DFT results

[HSE06+D3(BJ)] trigonal TiVBr₆ [P-31m], on the lattice of HfVBr6: highest phonon frequency at q = 0 for the cell used in the calculation = 329.0 cm^-1, largest on-site spin moment = 2.516 μ_B
[r2SCAN+D3(BJ)] orthorhombic Mg₄SO₃ [Amm2]: highest phonon frequency at q = 0 for the cell used in the calculation = 608.1 cm^-1, excess enthalpy over a mechanical mixture of P42/mnm MgS and P42/mnm MgO = 121.6 meV per atom
[r2SCAN] triclinic ZnFeP₂O₇ [P1]: highest phonon frequency at q = 0 for the cell used in the calculation = 1116 cm^-1, largest on-site spin moment = 3.477 μ_B
[HSE06] HgZnCd2Te4 [Pmm2]: highest phonon frequency at q = 0 for the cell used in the calculation = 169.3 cm^-1, excess enthalpy over a mechanical mixture of Pmm2 HgZn₃Te₄ and Pmm2 HgCd₃Te₄ = 4.804 meV per atom